DFT results

## AlP(110) [F-43m] covered by Ga2AsP(100) [P-4m2] [zincblende (110)]
r2SCAN+rVV10 results
remark: not checked against measurements
VBO (film relative to the substrate): 0.93 eV
CBO (film relative to the substrate): 0.44 eV

## As substituting for Si at the TiC(111)/4H-SiC(000-1) interface, 3.05×10¹⁴ per cm²
HSE06 results
remark: a nearly equal site gives another shift; the Fermi level reaches a band edge; the cell has a built-in field; an idealized interface; the same calculation in r2SCAN failed its lab check on Si and Ge
n-type Schottky barrier height: -0.29 eV
valence-band Schottky barrier: 3.43 eV

## GeTe(100) [Fm-3m] covered by AgAlSe2(101) [I-42d]
r2SCAN+rVV10 with HSE06 band edges results
VBO (film relative to the substrate): -1.08 eV
CBO (film relative to the substrate): 0.95 eV

## TaN(100) [Fm-3m] with a Ni3P(100) [I-4] overlayer
r2SCAN+rVV10 results
separation work: 3.31 J/m2
shortest interatomic distance across the interface: 1.91 Å
work function difference (film minus the substrate): 1.69 eV

## H as an interstitial at the interface of SiO2 on Si(110), abrupt model, 0.8×10¹⁴ per cm²
r2SCAN results
remark: another sort of site lies lower; a nearly equal site gives another shift; an idealized interface; this method failed its lab check
segregation energy from bulk Si: -0.28 eV

## SiGe(110)–Gd interface
r2SCAN with HSE06 band edges results
remark: 4f levels left out
E_c − E_F at the interface: 0.55 eV
E_F − E_v at the interface: 0.49 eV

## GaN(10-10) [P63mc] with an YSb(100) [Fm-3m] overlayer
r2SCAN+rVV10 results
shortest interatomic distance across the interface: 2.14 Å
interfacial dipole energy: -0.67 eV

## a-HfO2/Ge(100) stack
r2SCAN with dielectric-dependent hybrid r2SCAN band edges results
remark: a learned potential made the glass; this method failed its lab check
VBO (semiconductor relative to the insulator): 3.46 eV
CBM of the insulator above the VBM of the semiconductor: 2.83 eV
experiment: the interface of Ge with HfO2: valence band offset = 3 eV (Ge's edge is the higher, film, oxide grown by MOCVD, internal photoemission)

## Si(100)–PtSi interface, with Sn segregated at the interface
r2SCAN with HSE06 band edges results
remark: this method failed its lab check
E_c − E_F at the interface: 0.79 eV
E_F − E_v at the interface: 0.33 eV

## sulfur replacing silicon at the interface between NiSi(100) and Si(111), 1.3×10¹⁴ per cm²
r2SCAN results
remark: the contact is strongly strained; the reference site may not be converged; an idealized interface; this method failed its lab check
segregation energy from bulk Si: -1.61 eV
segregation energy from bulk NiSi: -0.97 eV
partition energy ΔE_part (NiSi − Si): -0.65 eV

## BaTiO3/LaAl0.75Lu0.25O3 heterojunction, pseudomorphic on SrTiO3(001)
a dielectric-dependent hybrid + spin-orbit coupling results
calculated energy gap of the first layer: 3.203 eV
calculated energy gap of the second layer: 6.045 eV

## phosphorene/MoSeS heterobilayer
HSE06 with r2SCAN's spin-orbit shift results
calculated energy gap of the bottom layer: 1.938 eV
calculated energy gap of the top layer: 1.554 eV